{"formula": "hydroxylated α-cristobalite SiO2(101) (single silanols, 4.9 OH/nm²)", "case": "band of the Si-O stretch of OH bonded to Si (mixed with the bend of OH bonded to Si; motion of the slab's own bonds; the lower in wavenumber of 2 such; one mode per cell) at the reacting site before the step O-MoOCl3* + H2S → O-MoOCl2(SH)* + HCl (earlier: MoOCl4 binds at O-H and loses Cl as HCl), in-plane cell area of 1.6 nm²", "xc": "rev-vdW-DF2", "mean length of the bonds involved in the stretch [angstrom]": 1.645}
{"formula": "bare bixbyite In2O3(111)", "case": "band of the Mo-Cl stretch of Cl bonded to Mo (one mode per cell) at the reacting site after the step MoO2Cl2 → MoO2Cl* + Cl*, in-plane cell area of 1.8 nm²", "xc": "r2SCAN+rVV10", "remark": "other bonds also changed, which the equation doesn't show; the product may have lower forms", "mean length of the bonds involved in the stretch [angstrom]": 2.248}
{"formula": "amorphous InGaZnO4 surface with 6.9 OH groups per nm²", "case": "band of the Ga-O stretch of OH bonded to Ga (2 modes per cell) at the reacting site after the step O-GaMe2* + H2O → O-GaMe(OH)* + CH4 (earlier: GaMe3 binds at O-H and loses Me as CH4), in-plane cell area of 1.2 nm²", "xc": "r2SCAN+rVV10", "remark": "one small patch, and a learned potential made the glass; the product may have lower forms", "mean length of the bonds involved in the stretch [angstrom]": 1.821, "Cartesian spring constant between the bonded atoms along the internuclear axis [eV/Å²]": 16.5}
{"formula": "Ru(0001), with a quarter layer of O in hcp hollows (2×2)", "case": "band of the antisymmetric Ru-C stretch of CH bonded to two C and Ru (mixed with the skeletal bend at CH bonded to two C and Ru; the higher in wavenumber of 2 such; one mode per cell) at the reacting site after the step RuCp2 → C10H9Ru* + H* (RuCp2 dissociates at a C-H bond of a ring), 1.0 nm² cell", "xc": "DFT-PBEsol", "remark": "the product may have lower forms", "mean length of the bonds involved in the stretch [angstrom]": 2.156}
{"formula": "pristine Ir(111)", "case": "band of the symmetric Ir-C stretch of CH bonded to two C and Ir (one mode per cell) at the reacting site after the step RuCp2 → Ru(C5H5)* + C5H5*, in-plane cell area of 1.0 nm²", "xc": "DFT-PBEsol", "remark": "the product may have lower forms", "mean length of the bonds involved in the stretch [angstrom]": 2.178}
{"formula": "hydroxylated monoclinic ZrO2(-111) (bridging OH density 4.5 nm⁻²)", "case": "band of the Hf-O stretch of O bonded to Hf and three Zr (mixed with the Zr-O stretch of O bonded to Hf and three Zr; Hf-O stretch of OH bonded to Hf and two Zr; one mode per cell) at the reacting site after the step O-HfCl3* + H2O → O-HfCl2(OH)* + HCl (earlier: HfCl4 binds at O-H and loses Cl as HCl), in-plane cell area of 1.3 nm²", "xc": "r2SCAN+rVV10", "remark": "the product may have lower forms", "mean length of the bonds involved in the stretch [angstrom]": 2.144, "Cartesian spring constant between the bonded atoms along the internuclear axis [eV/Å²]": 4.0}
{"formula": "pristine W(110)", "case": "band of the antisymmetric W-C stretch of C bonded to O and three W (mixed with the symmetric W-O stretch of O bonded to C and two W; the higher in wavenumber of 2 such; one mode per cell) at the reacting site after the step Mo(CO)6 → Mo(CO)5* + CO*, in-plane cell area of 1.1 nm²", "xc": "DFT-PBEsol", "remark": "the product may have lower forms", "mean length of the bonds involved in the stretch [angstrom]": 2.119}
{"formula": "hydroxyl-covered (0001) face of alpha-Al2O3 with 15.3 bridged OH groups/nm²", "case": "band of the symmetric Si-C stretch of CH3 bonded to Si (one mode per cell) at the reacting site after the step O-H* + O-SiMe2(NMe2)* → (O)2SiMe2* + HNMe2 (earlier: SiMe2(NMe2)2 binds at O-H and loses NMe2 as HNMe2), in-plane cell area of 1.4 nm²", "xc": "r2SCAN+rVV10", "remark": "the product may have lower forms", "mean length of the bonds involved in the stretch [angstrom]": 1.878, "Cartesian spring constant between the bonded atoms along the internuclear axis [eV/Å²]": 14.2, "contribution of the assigned motion to the band [%]": 57}
{"formula": "H-capped (001) face of silicon with 2×1 periodicity", "case": "band of the Si-H stretch of SiH bonded to three Si (one mode per cell) at the reacting site before the step H* + H* → H2(g) (at neighbouring atoms of two dimers in one row (Si-H and Sn-H)), in-plane cell area of 2.4 nm²", "xc": "rev-vdW-DF2", "mean length of the bonds involved in the stretch [angstrom]": 1.505}
{"formula": "β-Si3N4(0001) surface terminated with 6.0 NH2 and 6.0 NH per nm²", "case": "band of the antisymmetric N-B stretch of BH2 bonded to B and N (2 modes per cell) at the reacting site after the step N-H* + B2H6 → N-B2H5* + H2, in-plane cell area of 1.5 nm²", "xc": "r2SCAN+rVV10", "remark": "the product may have lower forms", "mean length of the bonds involved in the stretch [angstrom]": 1.549, "Cartesian spring constant between the bonded atoms along the internuclear axis [eV/Å²]": 12.9, "contribution of the assigned motion to the band [%]": 38}
{"formula": "bare Al(111)", "case": "band of the symmetric Ru-Al stretch of Al bonded to eight Al and Ru (mixed with the motion of the slab's own bonds; one mode per cell) at the reacting site after the step RuCp2 → Ru(C5H5)* + C5H5*, 1.1 nm² cell", "xc": "r2SCAN+rVV10", "remark": "the product may have lower forms", "mean length of the bonds involved in the stretch [angstrom]": 2.368, "Cartesian spring constant between the bonded atoms along the internuclear axis [eV/Å²]": 7.5}
{"formula": "bare Mo(110)", "case": "band of the In-C stretch of CH3 bonded to In (one mode per cell) at the reacting site after the step InMe3 → InMe2* + Me*, 1.1 nm² cell", "xc": "r2SCAN+rVV10", "remark": "the product may have lower forms", "mean length of the bonds involved in the stretch [angstrom]": 2.157, "Cartesian spring constant between the bonded atoms along the internuclear axis [eV/Å²]": 9.3}
{"formula": "Si0.5Ge0.5(100), with OH on each dimer's Si and H on its Ge, on alternate sides of the row", "case": "band of the symmetric N-C stretch of CH3 bonded to N (3 modes per cell) at the reacting site after the step O-H* + Hf(NMe2)4 → O-Hf(NMe2)3* + HNMe2, 1.2 nm² cell", "xc": "DFT-PBEsol", "remark": "one random arrangement of the alloy; the product may have lower forms", "mean length of the bonds involved in the stretch [angstrom]": 1.445}
{"formula": "(-111) facet of monoclinic HfO2 hydroxylated to 2.3 terminal and 2.3 bridging OH sites per nm²", "case": "band of the symmetric Mo-O stretch of O bonded to Hf and Mo (one mode per cell) at the reacting site after the step O-H* + O-MoO2Cl* → (O)2MoO2* + HCl (earlier: MoO2Cl2 binds at O-H and loses Cl as HCl), in-plane cell area of 1.3 nm²", "xc": "r2SCAN+rVV10", "remark": "other bonds also changed, which the equation doesn't show; the product may have lower forms", "mean length of the bonds involved in the stretch [angstrom]": 1.817, "Cartesian spring constant between the bonded atoms along the internuclear axis [eV/Å²]": 26.5}